Compound; Space group; Method; Result
NaAtO2F2; Cmcm, orthorhombic; r2SCAN; "6p orbital population per At atom (occupied states) 1.9; centroid of the occupied At 6p PDOS (E_VBM = 0) -4.55 eV; 2p orbital population per O atom (occupied states) 4.9; centroid of the occupied O 2p PDOS (E_VBM = 0) -1.37 eV; 2p orbital population per F atom (occupied states) 5.6; centroid of the occupied F 2p PDOS (E_VBM = 0) -3.17 eV"
Hf2ZrSnN; Cmcm, orthorhombic; r2SCAN; "5p orbital population per Sn atom (occupied states) 3.0; Sn 5p-band center vs. E_F (occupied states) -3.30 eV; 2p orbital population per N atom (occupied states) 4.0; N 2p-band center vs. E_F (occupied states) -5.40 eV"
YAg6Al2; P4/mmm; r2SCAN; "4d orbital population per Y atom (occupied states) 2.1; Y 4d-band center vs. E_F (occupied states) -1.94 eV; 4d orbital population per Ag atom (occupied states) 9.8; Ag 4d-band center vs. E_F (occupied states) -5.04 eV; 3p orbital population per Al atom (occupied states) 2.6; Al 3p-band center vs. E_F (occupied states) -2.81 eV"
orthorhombic perovskite silver niobate; Pbcm, orthorhombic; r2SCAN; "4d orbital population per Ag atom (occupied states) 9.9; centroid of the occupied Ag 4d PDOS (E_VBM = 0) -1.28 eV; 4d orbital population per Nb atom (occupied states) 2.6; centroid of the occupied Nb 4d PDOS (E_VBM = 0) -4.46 eV; 2p orbital population per O atom (occupied states) 4.9; centroid of the occupied O 2p PDOS (E_VBM = 0) -3.11 eV"
zinc aluminate spinel; Fd-3m, cubic; r2SCAN; "3d orbital population per Zn atom (occupied states) 9.9; centroid of the occupied Zn 3d PDOS (E_VBM = 0) -3.77 eV; 3p orbital population per Al atom (occupied states) 0.7; centroid of the occupied Al 3p PDOS (E_VBM = 0) -3.76 eV; 2p orbital population per O atom (occupied states) 5.2; centroid of the occupied O 2p PDOS (E_VBM = 0) -2.78 eV"
Sc2HfTaC4; P2/m, monoclinic; r2SCAN; "3d orbital population per Sc atom (occupied states) 1.8; 5d orbital population per Hf atom (occupied states) 2.8; 5d orbital population per Ta atom (occupied states) 3.5; 2p orbital population per C atom (occupied states) 3.3; C 2p-band center vs. E_F (occupied states) -2.18 eV"
Sr4Y2Cu4Fe2O15; Fmmm, orthorhombic; r2SCAN+U; "2p orbital population per O atom (occupied states) 5.1; centroid of the occupied O 2p PDOS (E_VBM = 0) -2.78 eV"
Pd6Cu2Sn; C2/m, monoclinic; r2SCAN; "5p orbital population per Sn atom (occupied states) 2.6; Sn 5p-band center vs. E_F (occupied states) -4.35 eV"
C12H12Fe2O8S2; P-1, triclinic; r2SCAN+rVV10; "2p orbital population per O atom (occupied states) 4.4; centroid of the occupied O 2p PDOS (E_VBM = 0) -5.69 eV; 3p orbital population per S atom (occupied states) 4.2; centroid of the occupied S 3p PDOS (E_VBM = 0) -2.79 eV"
Ba2NdSbO6; Fm-3m; r2SCAN; "5p orbital population per Sb atom (occupied states) 1.1; centroid of the occupied Sb 5p PDOS (E_VBM = 0) -3.84 eV; 2p orbital population per O atom (occupied states) 5.1; centroid of the occupied O 2p PDOS (E_VBM = 0) -1.57 eV"
SmFeC2; Amm2, orthorhombic; r2SCAN; "5d orbital population per Sm atom (occupied states) 2.0; Sm 5d-band center vs. E_F (occupied states) -3.33 eV; 3d orbital population per Fe atom (occupied states) 6.6; Fe 3d-band center vs. E_F (occupied states) -2.58 eV; 2p orbital population per C atom (occupied states) 3.3; C 2p-band center vs. E_F (occupied states) -4.89 eV"
La4YIn5; P4/mmm, tetragonal; r2SCAN; "5d orbital population per La atom (occupied states) 2.2; La 5d-band center vs. E_F (occupied states) -1.74 eV; 4f orbital population per La atom (occupied states) 0.1; La 4f-band center vs. E_F (occupied states) -1.01 eV; 4d orbital population per Y atom (occupied states) 2.0; Y 4d-band center vs. E_F (occupied states) -1.99 eV"
C13H13N3O5; P-1, triclinic; r2SCAN+rVV10; "2p orbital population per C atom (occupied states) 2.7; centroid of the occupied C 2p PDOS (E_VBM = 0) -5.29 eV; 1s orbital population per H atom (occupied states) 0.6; centroid of the occupied H 1s PDOS (E_VBM = 0) -6.26 eV; 2p orbital population per O atom (occupied states) 4.5; centroid of the occupied O 2p PDOS (E_VBM = 0) -4.54 eV"
Tb2Ru3Ge5; Ibam, orthorhombic; r2SCAN; "5d orbital population per Tb atom (occupied states) 2.2; Tb 5d-band center vs. E_F (occupied states) -2.91 eV; 4d orbital population per Ru atom (occupied states) 7.5; Ru 4d-band center vs. E_F (occupied states) -2.58 eV; 4s orbital population per Ge atom (occupied states) 1.3; Ge 4s-band center vs. E_F (occupied states) -9.23 eV"
Na2InAlS4; I-4; r2SCAN+rVV10; "5s orbital population per In atom (occupied states) 0.9; centroid of the occupied In 5s PDOS (E_VBM = 0) -5.75 eV; 5p orbital population per In atom (occupied states) 1.5; 3p orbital population per Al atom (occupied states) 1.6; 3p orbital population per S atom (occupied states) 4.9; centroid of the occupied S 3p PDOS (E_VBM = 0) -1.48 eV"
OsC6N4H8Cl4; P-1, triclinic; r2SCAN+rVV10; "1s orbital population per H atom (occupied states) 0.6; centroid of the occupied H 1s PDOS (E_VBM = 0) -7.48 eV; 3p orbital population per Cl atom (occupied states) 5.4; centroid of the occupied Cl 3p PDOS (E_VBM = 0) -2.82 eV"
La4Ir2Ag5; P2/m; r2SCAN; "5d orbital population per La atom (occupied states) 2.2; La 5d-band center vs. E_F (occupied states) -2.43 eV; 4f orbital population per La atom (occupied states) 0.2; La 4f-band center vs. E_F (occupied states) -2.20 eV; 5d orbital population per Ir atom (occupied states) 8.0; Ir 5d-band center vs. E_F (occupied states) -2.51 eV"
Ca5Ge4; C2/m, monoclinic; r2SCAN; "4s orbital population per Ge atom (occupied states) 1.6; Ge 4s-band center vs. E_F (occupied states) -8.46 eV; 4p orbital population per Ge atom (occupied states) 3.8; Ge 4p-band center vs. E_F (occupied states) -2.32 eV"
TiTaSbO6; P-1; r2SCAN; "5p orbital population per Sb atom (occupied states) 1.4; centroid of the occupied Sb 5p PDOS (E_VBM = 0) -3.62 eV; 2p orbital population per O atom (occupied states) 4.9; centroid of the occupied O 2p PDOS (E_VBM = 0) -2.98 eV"
Na2IrH2F8; C2/m; r2SCAN; "5d orbital population per Ir atom (occupied states) 6.4; centroid of the occupied Ir 5d PDOS (E_VBM = 0) -3.15 eV; 1s orbital population per H atom (occupied states) 0.3; centroid of the occupied H 1s PDOS (E_VBM = 0) -8.10 eV; 2p orbital population per F atom (occupied states) 5.6; centroid of the occupied F 2p PDOS (E_VBM = 0) -4.52 eV"
La5Co2Ag2; Cmce, orthorhombic; r2SCAN; "5d orbital population per La atom (occupied states) 2.3; La 5d-band center vs. E_F (occupied states) -1.64 eV; 4f orbital population per La atom (occupied states) 0.2; La 4f-band center vs. E_F (occupied states) -1.21 eV; 3d orbital population per Co atom (occupied states) 7.9; Co 3d-band center vs. E_F (occupied states) -1.53 eV"
NaCm(CO3)2; Pmc2_1, orthorhombic; r2SCAN; "Cm 6d orbital occupancy per atom 1.1; occupied Cm 6d band center relative to the VBM -4.21 eV; Cm 5f orbital occupancy per atom 7.1; occupied Cm 5f band center relative to the VBM -1.15 eV; 2p orbital population per C atom (occupied states) 1.4; centroid of the occupied C 2p PDOS (E_VBM = 0) -6.29 eV"
Sc3Mg2In3; Immm, orthorhombic; r2SCAN; "3d orbital population per Sc atom (occupied states) 1.9; Sc 3d-band center vs. E_F (occupied states) -1.31 eV; 5s orbital population per In atom (occupied states) 1.3; In 5s-band center vs. E_F (occupied states) -5.83 eV; 5p orbital population per In atom (occupied states) 2.8; In 5p-band center vs. E_F (occupied states) -2.44 eV"
Ti2VC2; C2/m, monoclinic; r2SCAN; "3d orbital population per Ti atom (occupied states) 2.8; Ti 3d-band center vs. E_F (occupied states) -2.59 eV; 3d orbital population per V atom (occupied states) 3.8; V 3d-band center vs. E_F (occupied states) -2.09 eV; 2p orbital population per C atom (occupied states) 3.4; C 2p-band center vs. E_F (occupied states) -3.54 eV"
La4AuO4I3; Amm2; r2SCAN+rVV10; "5d orbital population per La atom (occupied states) 1.3; centroid of the occupied La 5d PDOS (E_VBM = 0) -2.65 eV; 4f orbital population per La atom (occupied states) 0.2; centroid of the occupied La 4f PDOS (E_VBM = 0) -1.80 eV; 5d orbital population per Au atom (occupied states) 9.8; centroid of the occupied Au 5d PDOS (E_VBM = 0) -1.69 eV"
Cs2Pb2I5Br; Amm2; r2SCAN+rVV10; "5p orbital population per Cs atom (occupied states) 6.0; centroid of the occupied Cs 5p PDOS (E_VBM = 0) -8.00 eV; 6s orbital population per Pb atom (occupied states) 2.0; centroid of the occupied Pb 6s PDOS (E_VBM = 0) -7.28 eV; 6p orbital population per Pb atom (occupied states) 1.6; 5p orbital population per I atom (occupied states) 5.4"
ReSbOF10; Cmmm, orthorhombic; r2SCAN+rVV10; "5d orbital population per Re atom (occupied states) 3.5; centroid of the occupied Re 5d PDOS (E_VBM = 0) -5.27 eV; 5s orbital population per Sb atom (occupied states) 0.6; centroid of the occupied Sb 5s PDOS (E_VBM = 0) -6.69 eV; 5p orbital population per Sb atom (occupied states) 0.8; centroid of the occupied Sb 5p PDOS (E_VBM = 0) -3.30 eV"
TbAu3Al7; R-3c, rhombohedral; r2SCAN; "5d orbital population per Tb atom (occupied states) 2.3; Tb 5d-band center vs. E_F (occupied states) -2.53 eV; 5d orbital population per Au atom (occupied states) 9.5; Au 5d-band center vs. E_F (occupied states) -6.15 eV; 3p orbital population per Al atom (occupied states) 2.3; Al 3p-band center vs. E_F (occupied states) -3.84 eV"
C12H36Cl2P4W; I-42m, tetragonal; r2SCAN+rVV10; "3p orbital population per Cl atom (occupied states) 5.5; centroid of the occupied Cl 3p PDOS (E_VBM = 0) -3.65 eV"
KCeCu2Cl8; P-1, triclinic; r2SCAN+U; "3p orbital population per K atom (occupied states) 6.0; centroid of the occupied K 3p PDOS (E_VBM = 0) -12.77 eV; 5d orbital population per Ce atom (occupied states) 2.0; 4f orbital population per Ce atom (occupied states) 0.9; centroid of the occupied Ce 4f PDOS (E_VBM = 0) -1.87 eV; 3d orbital population per Cu atom (occupied states) 9.5"
K2VI4Br2; C2/m; r2SCAN+U+rVV10; "3p orbital population per K atom (occupied states) 6.0; centroid of the occupied K 3p PDOS (E_VBM = 0) -13.16 eV; 3d orbital population per V atom (occupied states) 3.5; centroid of the occupied V 3d PDOS (E_VBM = 0) -2.43 eV; 5p orbital population per I atom (occupied states) 5.4; centroid of the occupied I 5p PDOS (E_VBM = 0) -1.50 eV"
Sr2GaPaO6; P21/c; r2SCAN; "5f orbital population per Pa atom (occupied states) 1.6; centroid of the occupied Pa 5f PDOS (E_VBM = 0) -1.64 eV; 2p orbital population per O atom (occupied states) 4.9; centroid of the occupied O 2p PDOS (E_VBM = 0) -1.86 eV"